Calculations on Cu6In (space group P63/m, No. 176) with DFT (r2SCAN) yield a volumetric mass density of 9.20 g/cm^3, a formation energy with respect to competing phases of 41 meV atom⁻¹, a cohesive energy of 3.66 eV/atom and a density of states at the Fermi energy of 0.26 per eV per atom. Calculations on Li2CoNi6Ga3 (space group P-3m1, No. 164) with DFT (r2SCAN) yield a shear modulus of elasticity of 57 GPa and an E-modulus of 153 GPa.